Calculated properties

[r²SCAN+rVV10 on rescaled r²SCAN geometries] pentatitanium trisilicide (P63/mcm), N in an interstitial position (N_i), in 1 bar NH3 + 1 bar H2, provided no compound precipitates (remark: not checked against measurements; beyond the dilute limit, so only a formal value): log10 of the solubility in N atoms per host atom (100 °C) = 46.5, log10 of the solubility in N atoms per host atom (400 °C) = 26.0, log10 of the solubility in N atoms per host atom (800 °C) = 16.7
[PBEsol on rescaled r²SCAN geometries] molybdenum phosphide (P-6m2), N in an interstitial position (N_i), N2 partial pressure of 1 bar, provided no compound precipitates (remark: not checked against measurements): log10 of the solubility in N atoms per host atom (100 °C) = -38.8, log10 of the solubility in N atoms per host atom (400 °C) = -23.6, log10 of the solubility in N atoms per host atom (800 °C) = -16.6